Simulation summary

tetragonal In2Ba3O5Se in P4/mmm / GW (G0W0 from r2SCAN) / calculated largest gap near E_F 1.947 eV / calculated energy gap between occupied and unoccupied states 1.947 eV
tetragonal Bi2YbO4Cl in P4/mmm, neutral native chlorine interstitial (Cl_i), periodic cell with 32 atoms / DFT-PBEsol (remark: doubtful: the average over energy may be far from the value at the Fermi level itself, and can even change the other way) / electronic density of states near the Fermi level (within about 0.4 eV) 0.407 states/eV per atom
orthorhombic Sc5Ge2Te2 in Cmce / DFT-PBEsol / electronic density of states near the Fermi level (within about 0.4 eV) 0.805 states/eV per atom
trigonal ordered TaW1.5Mo0.5N3 in P3m1, neutral tantalum antisite on the molybdenum site (Ta_Mo), periodic cell with 48 atoms / DFT-PBEsol / electronic density of states near the Fermi level (within about 0.4 eV) 0.585 states/eV per atom
triclinic Pd2NiCo3Fe2 in P-1 / EAM (force field) (remark: doubtful: the cells may differ in a second way, such as a distortion that only some of them made, so their differences needn't come from the stated change) / energy of mixing ΔE_mix (reference states: Fe2Co3Ni3 and Fe2Co3Pd3, both in space group C2/m) 7.612 meV atom⁻¹
tetragonal ordered Fe3Ga0.5Al0.5 in P4/mmm / rVV10 / electronic density of states near the Fermi level (within about 0.4 eV) 0.727 states/eV per atom / electron spin polarization in an energy window around E_F -17.45 % / maximum local spin moment 2.328 μB
monoclinic CuBaSbTe3 in P2_1/m / DFT-PBEsol (remark: doubtful) / orientationally averaged effective hole mass (harmonic average) 0.857 mₑ
Fe2Co2Al7 in C2/m, (010) surface, 11.1 Å film / DFT-r2SCAN / total magnetic moment per atom 0.54 Bohr magnetons per atom
Ru6RhAl7 in P4/mmm / AM05 / electronic density of states near the Fermi level (within about 0.4 eV) 0.697 states/eV per atom
monoclinic Ga4In2Te3SSe2 in Cm / PET-OMat-S+D3(BJ) (machine-learned potential) / E_form -0.40 eV/atom
cubic Pt12W in Im-3, neutral interstitial hydrogen atom (H_i), supercell of 26 atoms, under tungsten-rich conditions / DFT-PBEsol / defect formation energy -0.04 eV
cubic AgMgSr2 in Fm-3m, lanthanum incorporated on the strontium sublattice (La_Sr), 1 of 16 replaced / DFT-PBEsol / electronic density of states near the Fermi level (within about 0.4 eV) 0.798 states/eV per atom
monoclinic W3NbS4Te4 in Pm, iron incorporated on the tungsten sublattice (Fe_W) (next to 1 S), 1 of 6 replaced / DFT-HSE06 / electronic density of states near the Fermi level (within about 0.4 eV) 0.190 states/eV per atom / electron spin polarization in an energy window around E_F 23.37 % / net spin magnetisation per cell 1.134 μB / maximum local spin moment 3.052 μB
RhSbO4 in P21/c / DFT-HSE06 / calculated minimum direct band gap 2.597 eV
tetragonal Ta5Ba2O9 in P4/mmm, sulfur incorporated on the oxygen sublattice (S_O) (site 1 of 4), 1 of 18 replaced / DFT (LDA) (remark: doubtful: it includes the strain energy of another functional's geometry) / substitution energy 5.98 eV
tetragonal Ga4PtRu2 in I4/mmm, neutral interstitial helium atom (He_i), supercell size: 28 atoms, reference: pure elements / r2SCAN-L (remark: doubtful: it includes the strain energy of another functional's geometry) / defect formation energy 1.16 eV
trigonal ordered PbSn2Se2.5Te0.5 in P3m1, indium incorporated on the tin sublattice (In_Sn) (site 2 of 4), 1 of 12 replaced / DFT-PBEsol (remark: doubtful) / substitution energy 0.24 eV
tetragonal Zn11Ca in I4_1/amd, magnesium incorporated on the zinc sublattice (Mg_Zn) (site 1 of 3), 1 of 22 replaced / r2SCAN+D4 / electronic density of states near the Fermi level (within about 0.4 eV) 0.187 states/eV per atom
tetragonal Pt2ScSi2 in P4/nmm / r2SCAN+SOC (remark: doubtful: it includes the strain energy of another functional's geometry) / E_form -1.02 eV/atom
B2 CuGd(1 1 0) surface, thickness t = 9.7 Å / DFT-PBEsol / E_vac − E_F 3.11 eV
CoPt in I41/amd, (110) surface, 9.2 Å film / DFT-r2SCAN / total magnetic moment per atom 1.22 Bohr magnetons per atom
hexagonal ZnAu3 in P-6m2, silver incorporated on the zinc sublattice (Ag_Zn), 1 of 9 replaced / DFT-PBEsol (remark: doubtful) / substitution energy 0.49 eV
monoclinic Ta3Hf2(0 0 1) surface in C2/m, thickness t = 5.8 Å / DFT-r2SCAN / E_vac − E_F 3.41 eV
Ti3Ir2RhIn3 in P-62m / PET-MAD-S 1.6 (machine-learned potential) / volume 16.9 A^3/atom
α-Ga2O3, tungsten incorporated on the gallium sublattice (W_Ga), 1 of 16 replaced / DFT-HSE06 / calculated largest gap near E_F 3.633 eV / calculated energy gap between occupied and unoccupied states 0.788 eV / net spin magnetisation per cell 3 μB / maximum local spin moment 2.319 μB; vs lab value: undoped Ga2O3 (α, corundum, R-3c): band gap 5.1 eV
monoclinic RhTeCl in C2/m, two-dimensional structure, 3-layer / optB88-vdW / CBM effective mass 0.56 mₑ
hexagonal InNbTaC(11-20) surface in P-6m2, thickness t = 4.7 Å / DFT-PBEsol / electronic density of states near the Fermi level (within about 0.2 eV) 0.517 states/eV per atom
tetragonal GaMn2Ta in P4/mmm, vanadium incorporated on the tantalum sublattice, 1 of 8 replaced / DFT-r2SCAN (remark: doubtful) / electronic density of states near the Fermi level (within about 0.4 eV) 0.637 states/eV per atom / electron spin polarization in an energy window around E_F -7.02 % / net spin magnetisation per cell 25.68 μB / maximum local spin moment 2.430 μB
InAlAsSb in P3m1 / DFT-r2SCAN / lattice constant a 4.331 Å / c-axis length 7.112 Å
tetragonal SnZn2Se4 in I-4, indium incorporated on the tin sublattice (In_Sn), 1 of 5 replaced / DFT-r2SCAN / lattice constant a 5.621 Å / c-axis length 11.33 Å / mean distance between the dopant and its 4 nearest neighbours 2.594 Å / change in cell volume per atom -0.278 %
L12 InAg3 / DFT (LDA) / electronic density of states near the Fermi level (within about 0.4 eV) 0.325 states/eV per atom
half-Heusler PtTiGe, chromium incorporated on the titanium sublattice (Cr_Ti), 25% Cr-doped / DFT (LDA) / net spin magnetisation per cell 2 μB / maximum local spin moment 2.424 μB